{"formula": "amorphous SiO_x (x = 1.5) in a supercell of composition Si₄₄O₆₆", "case": "one He atom, at one cell's bottleneck, in a ring of 8 Si and 7 O atoms, centred 1.93 Å from the nearest atom of the undisturbed glass, closest contact He to O 2.25 Å", "xc": "r²SCAN on r²SCAN+rVV10 geometries", "remark": "not checked against measurements; the glass is a bond-switching model", "barrier to permeation (highest point of the easiest path through the glass, relative to the free gas) [eV]": 0.53, "barrier to diffusion (highest point of the easiest path through the glass, relative to the lowest site) [eV]": 0.53}
{"formula": "a-WO₃", "case": "one N2 molecule", "xc": "PBE0-D3(BJ) on r²SCAN+rVV10 geometries", "remark": "not checked against measurements; a learned potential made the glass; its cells are open ones, with large voids; in some cells the gas only turns or shifts at the saddle, or a lower path may be missing, or the top is approximate, as no saddle converged, or what the saddle joins is unconfirmed, or the barrier is only a lower bound for its path", "barrier to permeation (highest point of the easiest path through the glass, relative to the free gas, median over 3 cells) [eV]": -0.18}
{"formula": "amorphous TiSi2O6", "case": "one HCl molecule, at one cell's bottleneck, in a ring of 3 Ti, 3 Si and 6 O atoms, centred 2.05 Å from the nearest atom of the undisturbed glass, closest contact H to O 2.16 Å", "xc": "r²SCAN+rVV10", "remark": "not checked against measurements; a learned potential made the glass; for the intact gas, which may also react with the glass", "barrier to permeation (highest point of the easiest path through the glass, relative to the free gas) [eV]": 1.51, "barrier to diffusion (highest point of the easiest path through the glass, relative to the lowest site) [eV]": 1.97, "zero-point correction to the barrier to permeation [eV]": 0.08}
{"formula": "a-SiCN:H (21 at.% H, Si₄₆N₃₂C₂₆H₂₈)", "case": "one Xe atom, at one cell's bottleneck, in a ring of 10 Si, 6 C and 4 N atoms, centred 1.83 Å from the nearest atom of the undisturbed glass, closest contact Xe to H 2.49 Å", "xc": "PBE0-D3(BJ) on r²SCAN+rVV10 geometries", "remark": "not checked against measurements; the glass is a bond-switching model", "barrier to permeation (highest point of the easiest path through the glass, relative to the free gas) [eV]": 1.36}
{"formula": "a-GeSe₂", "case": "one NH3 molecule, at the limiting aperture of a single model cell, centered 2.56 Å from the closest atom of the undeformed glass, with a nearest contact of 2.45 Å from diffusant H to network Se", "xc": "r²SCAN+rVV10", "remark": "not checked against measurements; a learned potential made the glass; a lower path may be missing", "barrier to permeation (highest point of the easiest path through the glass, relative to the free gas) [eV]": 0.16, "barrier to diffusion (highest point of the easiest path through the glass, relative to the lowest site) [eV]": 0.78, "zero-point correction to the barrier to permeation [eV]": 0.08}
{"formula": "a-GeSe", "case": "one H2O molecule, at the limiting aperture of a single model cell, centered 1.98 Å from the closest atom of the undeformed glass, with a nearest contact of 2.06 Å from diffusant H to network Se", "xc": "r²SCAN on r²SCAN+rVV10 geometries", "remark": "not checked against measurements; a learned potential made the glass; a lower path may be missing", "barrier to permeation (highest point of the easiest path through the glass, relative to the free gas) [eV]": 0.81, "barrier to diffusion (highest point of the easiest path through the glass, relative to the lowest site) [eV]": 1.09}
{"formula": "amorphous InGaZnO4", "case": "one N2 molecule, at one cell's bottleneck, centred 1.25 Å from the nearest atom of the undisturbed glass, closest contact N to O 2.21 Å", "xc": "rev-vdW-DF2 on r²SCAN+rVV10 geometries", "remark": "not checked against measurements; a learned potential made the glass; bonds of the glass change; what the saddle joins is unconfirmed; the barrier is only a lower bound for its path; a lower path may be missing", "barrier to permeation (highest point of the easiest path through the glass, relative to the free gas) [eV]": 3.81, "barrier to diffusion (highest point of the easiest path through the glass, relative to the lowest site) [eV]": 3.19}
{"formula": "a-GeS₂", "case": "one HF molecule, at the limiting aperture of a single model cell, centered 2.71 Å from the closest atom of the undeformed glass, with a nearest contact of 2.42 Å from diffusant H to network S", "xc": "rev-vdW-DF2 on r²SCAN+rVV10 geometries", "remark": "not checked against measurements; a learned potential made the glass", "barrier to permeation (highest point of the easiest path through the glass, relative to the free gas) [eV]": -0.07, "barrier to diffusion (highest point of the easiest path through the glass, relative to the lowest site) [eV]": 0.35}
{"formula": "a-SiO₂ (normal density, bond-switching model)", "case": "one NO molecule, at one cell's bottleneck, in a ring of 7 Si and 7 O atoms, centred 2.33 Å from the nearest atom of the undisturbed glass, closest contact N to O 2.56 Å", "xc": "r²SCAN on r²SCAN+rVV10 geometries", "remark": "not checked against measurements; the glass is a bond-switching model; the search can miss sites where the gas takes an electron or reacts", "barrier to permeation (highest point of the easiest path through the glass, relative to the free gas) [eV]": 0.64, "barrier to diffusion (highest point of the easiest path through the glass, relative to the lowest site) [eV]": 0.76}
{"formula": "amorphous HfAl2O5", "case": "one Ar atom", "xc": "r²SCAN on r²SCAN+rVV10 geometries", "remark": "not checked against measurements; a learned potential made the glass; in some cells the top is approximate, as no saddle converged, or one of the path's saddles is unconfirmed, so the barrier may be too low, or a lower path may be missing", "barrier to permeation (highest point of the easiest path through the glass, relative to the free gas, median over 5 cells) [eV]": 5.54}
{"formula": "amorphous Na2Si2O5", "case": "one H2O molecule", "xc": "rev-vdW-DF2 on r²SCAN+rVV10 geometries", "remark": "not checked against measurements; a learned potential made the glass; for the intact gas, which may also react with the glass; in some cells one of the path's saddles is unconfirmed, so the barrier may be too low, or a lower path may be missing", "barrier to permeation (highest point of the easiest path through the glass, relative to the free gas, median over 5 cells) [eV]": 0.38, "barrier to diffusion (highest point of the easiest path through the glass, relative to the lowest site, median over 5 cells) [eV]": 1.39}
{"formula": "a-Hf₂Si₂O₅N₂", "case": "one N2 molecule, at one cell's bottleneck, in a ring of 4 Hf, 2 Si, 1 N and 5 O atoms, centred 1.08 Å from the nearest atom of the undisturbed glass, closest contact N to O 2.35 Å", "xc": "r²SCAN on r²SCAN+rVV10 geometries", "remark": "not checked against measurements; a learned potential made the glass; bonds of the glass change; for the intact gas, which may also react with the glass; the barrier is only a lower bound for its path", "barrier to permeation (highest point of the easiest path through the glass, relative to the free gas) [eV]": 4.09, "barrier to diffusion (highest point of the easiest path through the glass, relative to the lowest site) [eV]": 4.34}
{"formula": "a-ZrSiO₄", "case": "one triplet O2 molecule", "xc": "r²SCAN+rVV10", "remark": "not checked against measurements; a learned potential made the glass; the search can miss sites where the gas takes an electron or reacts; in some cells a lower path may be missing", "barrier to permeation (highest point of the easiest path through the glass, relative to the free gas, median over 5 cells) [eV]": 1.98, "barrier to permeation with zero-point energy (highest point of the easiest path through the glass, relative to the free gas, median over 5 cells) [eV]": 2.04, "barrier to diffusion (highest point of the easiest path through the glass, relative to the lowest site, median over 5 cells) [eV]": 1.91, "barrier to diffusion with zero-point energy (highest point of the easiest path through the glass, relative to the lowest site, median over 5 cells) [eV]": 1.91}
{"formula": "a-As₂Se₃", "case": "one NH3 molecule, at the limiting aperture of a single model cell, centered 2.41 Å from the closest atom of the undeformed glass, with a nearest contact of 2.35 Å from diffusant H to network Se", "xc": "r²SCAN+rVV10", "remark": "not checked against measurements; a learned potential made the glass; a lower path may be missing", "barrier to permeation (highest point of the easiest path through the glass, relative to the free gas) [eV]": 0.35, "barrier to diffusion (highest point of the easiest path through the glass, relative to the lowest site) [eV]": 0.89, "zero-point correction to the barrier to permeation [eV]": 0.08}
{"formula": "a-MgAl₂O₄", "case": "one Ne atom, at one cell's bottleneck, in a ring of 2 Al, 2 Mg and 4 O atoms, centred 1.2 Å from the nearest atom of the undisturbed glass, closest contact Ne to Mg 1.93 Å", "xc": "rev-vdW-DF2 on r²SCAN+rVV10 geometries", "remark": "not checked against measurements; a learned potential made the glass; bonds of the glass change", "barrier to permeation (highest point of the easiest path through the glass, relative to the free gas) [eV]": 2.51, "barrier to diffusion (highest point of the easiest path through the glass, relative to the lowest site) [eV]": 2.06}
{"formula": "a-Nb₂O₅", "case": "one N2 molecule, at one cell's bottleneck, in a ring of 6 Nb and 6 O atoms, centred 2.14 Å from the nearest atom of the undisturbed glass, closest contact N to O 2.55 Å", "xc": "r²SCAN+rVV10", "remark": "not checked against measurements; a learned potential made the glass; bonds of the glass change", "barrier to permeation (highest point of the easiest path through the glass, relative to the free gas) [eV]": 0.73, "barrier to diffusion (highest point of the easiest path through the glass, relative to the lowest site) [eV]": 1.16, "zero-point correction to the barrier to permeation [eV]": 0.05}